Crystal, Space group, System, Functional, Remark, Result
BP (F-43m) with Sn on 6.25% of the B sites (2.7×10²¹ cm⁻³), -, "periodic array of neutral dopants, at the undoped r2SCAN lattice, no spin-orbit coupling", DFT (r2SCAN), the same calculation in HSE06 missed its lab check, optical effective mass m*_opt from rigidly filling the undoped host's conduction band with as many electrons 0.443 m₀; unscreened free-carrier plasma energy from rigid filling of the undoped host's conduction bands to the same electron concentration 2.89 eV
an extra Co atom in amorphous GeSe, -, "charge -1, Fermi level at mid-gap, mean over cells' lowest sites", PBEsol on r²SCAN geometries, not checked against measurements; a learned potential made the glass; charge or spin leaves the guest in some cells, incorporation energy with respect to bulk Co 0.05 eV; solution energy relative to a free Co atom -5.77 eV
gas-phase dissociation TeMe(NEt2) → Te(NEt2) + CH3, -, -, PBE0-D3(BJ)//ωB97X-D3(BJ), not checked against measurements, bond dissociation energy (BDE) at 0 K 2.01 eV
C on Si's site near the interface of nitrided SiO2 on the polar faces of 4H-SiC, -, "1.9 Å into the amorphous SiO2 from interface 2, the C face, (000-1), of 4H-SiC against nitrided SiO2, at a site bonded to 4 O", hybrid DFT (HSE06), one site in one model, "total spin magnetic moment (q = 0) 0.00 Bohr magnetons; d(C–O), shortest bond of the C atom, q = 0 1.377 Å; IAO-based partial atomic charge on C at total charge 0 0.79 e"
bixbyite yttrium sesquioxide, -, "hydrogen–vacancy complex (Hᵢ–Vac(O)), charge +1, C1 symmetry, local vibrational mode: the 3rd highest of 3", HSE06 at r²SCAN's lattice, the H fills the vacancy, harmonic frequency ω 848 cm-1
NO adsorbate on a clean GaN(101̄0) substrate, -, "coverage 1.01 per nm², intact", rev-vdW-DF2//r²SCAN+rVV10, not checked against measurements, Ead (negative values indicate attraction to the surface) -0.91 eV
ordered Hf₀.₅Zr₀.₅O₂, "Pc, #7", "tungsten–aluminum complex (W(Hf)–Al(Zr)), polar orthorhombic phase, Hf and Zr in alternate (001) planes, charge -1, spin 1, about C1 symmetry, nucleus: W with 7 O at 2.02 to 2.27 Å, part of the defect and with the most spin", r²SCAN on HSE06 geometries, "transition-metal guests' couplings missed their lab check; the orbital term is left out, and may be large; the isotropic part lacks core polarization; in a test radical the isotropic part was over 25% off the all-electron value", anisotropic ¹⁸³W hyperfine coupling constant b (A∥ = a + 2b) 7.62 MHz
a-Ga-Zn-O (cation ratio Ga:Zn = 2:1), -, "Ga atom (neighbours O at 1.85, 1.94, 1.95, 1.96 and 1.98 Å; nearest metal Ga at 3.09 Å; 4.43 Å from the defect) at an O vacancy (charge +1; the missing O was bonded to 2 Ga and 1 Zn; nearest metals Ga at 1.7 Å, Zn at 2.3 Å, Ga at 3.1 Å, Ga at 3.3 Å and Ga at 3.4 Å)", LAK on r²SCAN geometries, not checked against measurements; a learned potential made the glass; it may ionize in a larger cell; the isotropic part lacks core polarization; this form is never the stable one in HSE06, isotropic ⁶⁹Ga hyperfine interaction A_iso 42.3 MHz; ⁶⁹Ga principal hyperfine coupling (smallest in magnitude) 41.7 MHz; gallium-69 principal hyperfine parameter A of intermediate magnitude 42.0 MHz; gallium-69 principal hyperfine parameter A of largest magnitude 43.1 MHz
GeSe₂ in non-crystalline form, -, "reaction Se-Se + CH3OH → Se-OCH3 + H-Se of one molecule with one Se-Se bond, at one 2.38 Å bond picked for a low transition state, with the attacked Se bonded to 1 Ge and 1 Se, and the leaving Se to 1 Ge and 1 Se at an angle of 96° to the bond", r²SCAN+rVV10, "barely checked against measurements; a learned potential made the glass; probably about 0.2 eV too low, to judge by coupled cluster on molecules; a higher saddle may lie on the way", ETS − E(lowest state of the molecule beside the bond) 2.03 eV
interstitial-type H defect near the boundary of non-crystalline La₂O₃ on non-crystalline SiO₂, -, "1.6 Å into the amorphous La2O3 from interface 1, bonded to 1 La + 1 O at charge +1, bonded to 3 La at charge -1, Fermi level at the VBM of amorphous La2O3, against H2 molecules", HISS, one site in one model; not converged with the cell's size; its depth differs with its charge; not checked against measurements, formation energy for a defect charge of -1 4.14 eV
Ge_2Si≡Ge• centre near the interface of SiO₂ on relaxed Si₀.₂₅Ge₀.₇₅(001), -, "0.5 Å into the Si0.25Ge0.75 from interface 2, total charge 0, reaction: Ge• + HCl → Ge-Cl + H", RPBE, one path at one site in one model; not checked against measurements, energy of the final state relative to the initial state 1.39 eV
m-zirconium(IV) oxide, -, "manganese on the zirconium site, net spin 4 μB at charge +1 and 3 μB at charge 0", HISS, the spin is unsure; such values missed their lab check, "PL FWHM (0 K, electron capture, initial charge +1) 0.55 eV"
amorphous SiO₂ bearing 4.1 fluorine atoms per square nanometer, -, "C atom (bonded to H and 2 N; C-N 1.31 to 1.36 Å) of intact adsorbed 1,2,4-triazole, coverage 0.69 per nm²", r²SCAN ΔSCF on r²SCAN+rVV10 geometries, "its lab check passed, but had no case like this; one small patch, and a learned potential made the glass; the surface is metastable, as it has a lower form", binding energy Eb of the carbon 1s level with respect to the vacuum level of the surface without adsorbates (calibrated to one measured line) 293.17 eV
perovskite CaTiO3 with 2 In for Ti and 1 O vacancy in 8 formula units, -, "lowest arrangement found, stress-free, space group P1, pseudocubic axes a ≤ b ≤ c", r²SCAN+rVV10, not checked against measurements; includes local shifts around the defects, mean polar off-centring of titanium along the a axis 0.034 Å; polar displacement parallel to b averaged over titanium sites 0.051 Å; average polar displacement of Ti along c 0.006 Å
an O vacancy with added N near the interface of amorphous Al2O3 on β-Ga2O3(-201), -, 1.1 Å into the amorphous Al2O3 from interface 1, TASK, one site in one model; one charge is only metastable; the glass itself may hold the carrier; the same calculation in HSE06 missed its lab check, thermodynamic transition level ε(+3/+2) relative to the β-Ga₂O₃ VBM -0.15 eV; thermodynamic transition level ε(+1/0) relative to the β-Ga₂O₃ VBM 0.62 eV
F_O in amorphous In-Ga-Zn-O (In:Ga:Zn = 1:3:2), -, "at an O site originally bonded to Ga at 1.85 Å, Ga at 1.87 Å, Ga at 1.89 Å", DD-PBE0, "a learned potential made the glass; not checked against measurements; one site in one model; one of its charges may have a lower form; the ion has left its site, so it's more like an interstitial near a neutral vacancy", (+/-) charge transition level below the CBM 0.23 eV
monoclinic gallium sesquioxide, -, "bismuth on the gallium site, on the Ga site with 6 O neighbours at a mean 2.00 Å, net spin 1 μB at charge +1 and 0 μB at charge 0", HISS, "the host also self-traps holes; such barriers missed their lab check, and real ones can be far lower", "hole capture barrier Eb (classical, CCD, initial charge state q = 0) 0.71 eV; ΔEb for h⁺ capture (Marcus), initial charge state 0 0.52 eV"
"polar orthorhombic (space group No. 29) ZrO₂ with Mg on 3.12% of cation sites, compensating V_O on 1.56% and uncompensated V_O on 3.12% of O sites", -, "stress-free, one quasi-random Zr31MgO61 cell, single domain, axis 1 the long one and 3 along the polarization as counted from fluorite", r²SCAN+rVV10, not checked against measurements; functionals disagree widely, piezoelectric stress coefficient e33 -1.53 C/m²
reaction Mo(PhEt)2* → Mo(PhEt)* + PhEt* on Mo(321) precovered with 5.4 CO per nm², -, "1.67 nm² cell, PhEt: ethylbenzene", rev-vdW-DF2, this method missed its lab check on clean surfaces' barriers, "apparent activation energy relative to the gas-phase reactant -3.79 eV; change in apparent activation energy relative to the clean surface, both measured from the gas phase 1.64 eV"
tantalum(III) nitride, "P6̄2m, #189", "solute Rh atoms, rich limits set by the pure elements or spontaneous vacancies, ignoring other compounds", RPBE on r²SCAN geometries, not checked against measurements; may not be converged with the cell's size; this route is in doubt, "activation energy for interstitial diffusion at equilibrium under Ta-rich conditions, referenced to the most stable site 6.18 eV; activation energy for interstitial diffusion at equilibrium under N-rich conditions, referenced to the most stable site 8.14 eV"
a-In-Ga-O (cation ratio In:Ga = 1:2), -, "O atom (bonded to 3 Ga; 2.81 Å from the defect) at an O vacancy with two H 3.5 and 4.1 Å away (charge 0; as two H on metals; the missing O was bonded to 1 In and 2 Ga; the metals nearest to the vacant site are Ga at 2.0 Å, In at 2.0 Å, Ga at 2.3 Å, In at 3.0 Å and In at 3.5 Å)", DFT (r2SCAN), not checked against measurements; a learned potential made the glass; with the core hole its sign may differ, "initial-state ΔBE(O 1s) vs. the O mean in the defect-free film 0.69 eV; O 1s binding energy shift in the initial-state approximation, relative to the same atom without the defect 0.68 eV"
Al3 Os2, "I4/mmm, #139", "freestanding 2.12 nm thick membrane with (001) surface orientation, made, 15 atomic layers, both faces Al-terminated and cut 1.26 Å above the next Os layer", PBEsol + non-self-consistent spin-orbit coupling on rescaled r²SCAN geometries, -, "electronic density of states at the Fermi energy, N(EF) 0.301 states/(eV atom)"
self-trapped holes (a peroxide at charge +2) in amorphous In-Ga-Zn oxide (In:Ga:Zn = 1:1:2), -, mean over sites at the top of the valence band, DFT (r2SCAN), "a learned potential made the glass; not checked against measurements, and a related check on crystals missed", (2+/0) charge transition level above the VBM -0.23 eV
cleavage of the Si(OH)-Si backbond by OH⁻ in water at a corner of the H-capped Si10 cage model of Si(111), -, "3 further explicit waters, etchant at 1 mol/L, associative path", ωB97M-V/SMD//B3LYP-D4, this method missed its lab check, Gibbs free energy barrier at 25 °C (largest rise from the reactants or any preceding minimum) 57.6 kJ mol⁻¹; log10(k_Eyring/s⁻¹) per bond at 25 °C with 1 mol/L etchant 2.7; dilute-limit log k at 25 °C (k = second-order Eyring rate constant per bond in M⁻¹ s⁻¹) 5.9